First-principles data

Calculations on Pb2ZrSnO6 (P4/mmm) with r2SCAN meta-GGA yield a m<sub>e</sub>* of 0.30 m_e.